{"compound": "bcc V", "method": "optB88-vdW", "net magnetic moment [μB per atom]": 0.0}
{"compound": "CeTe3", "space_group": "Cmcm, No. 63", "method": "revTPSS", "remark": "in its own antiferromagnetic order", "net magnetic moment [μB per atom]": 0.0}
{"compound": "orthorhombic CuFe2S3", "method": "B3LYP", "remark": "in its own antiferromagnetic order", "net magnetic moment [μB per atom]": 0.0}
{"compound": "Rb2CuCl4", "space_group": "Cmce, No. 64", "method": "r²SCAN+D4", "net magnetic moment [μB per atom]": 0.1}
{"compound": "lacunar spinel GaNb4S8", "method": "HSE06+D3", "net magnetic moment [μB per atom]": 0.0}
{"compound": "CdCl2-type NiCl2", "space_group": "R-3m", "method": "DFT (r2SCAN)", "net magnetic moment [μB per atom]": 0.7}
{"compound": "C15 ZrMo2", "method": "BEEF-vdW", "net magnetic moment [μB per atom]": 0.0}
{"compound": "YCo3B2", "space_group": "P6/mmm", "method": "LAK", "remark": "in its own antiferromagnetic order", "net magnetic moment [μB per atom]": 0.0}